* Mg3Pd2AuGa3 (No. 189), Mn substitutional on Mg, 1 in 9: r2SCAN substitution energy E_sub 0.42 eV
* ordered Mg2.5Zn0.5N2 (No. 59), S substitutional on N (6-fold site), 1 in 16: r2SCAN (remark: doubtful) substitution energy E_sub 0.49 eV
* BaSrPdAl (No. 160), Zn substitutional on Al, 1 in 7: PBEsol substitution energy E_sub 0.07 eV
* Y6NiIn2 (No. 189), Zr substitutional on Y (14-fold site), 1 in 18: r²SCAN+SOC substitution energy E_sub 0.20 eV
* ordered MgIn4.5Ga0.5 (No. 123), Zn substitutional on Mg, 1 in 4: PBEsol substitution energy E_sub 0.63 eV
* HfZrNb2N4 (No. 187), C substitutional on N (next to 3 Nb and 3 Zr), 1 in 16: PET-MAD-S 1.6 (machine-learned potential) substitution energy E_sub 1.62 eV
* triclinic bismuth tantalate, Ru substitutional on Bi (site 2 of 2), 1 in 4: LDA (remark: doubtful: it includes the strain energy of another functional's geometry) substitution energy E_sub 4.04 eV
* 6R-tantalum disulfide, Ce substitutional on Ta (site 2 of 2), 1 in 8: HSE06+D3(BJ) substitution energy E_sub 0.33 eV
* 1T-PtSe2 (P-3m1), Be substituting for Pt, 1 in 9: LDA (remark: doubtful: it includes the strain energy of another functional's geometry) substitution energy E_sub 0.29 eV
* RbNa2Au3Bi2 (No. 166), Ba substitutional on Rb, 1 in 4: HSE06 (remark: doubtful: it includes the strain energy of another functional's geometry) substitution energy E_sub -0.82 eV
* TiMnRuAl (F-43m), Zn substituting for Mn, 1 in 8: HSE06 substitution energy E_sub -0.09 eV
* cadmium metastannate (CdSnO3) (No. 62), Ga substitutional on Sn, 1 in 8: r²SCAN+D3(BJ)-ATM substitution energy E_sub 1.94 eV
* fergusonite yttrium niobate, Re substitutional on Y, 1 in 8: r2SCAN substitution energy E_sub 10.42 eV
* WRh3 (P63/mmc), Pd substituting for Rh, 1 in 18: LDA (remark: doubtful: it includes the strain energy of another functional's geometry) substitution energy E_sub 0.47 eV
* Rh2CuAl8 (No. 12), Si substitutional on Al (13-fold site), 1 in 24: PBEsol substitution energy E_sub 0.13 eV
* perovskite YGaO3 (Pnma), S substituting for O (4-fold site), 1 in 24: HSE06 substitution energy E_sub 4.51 eV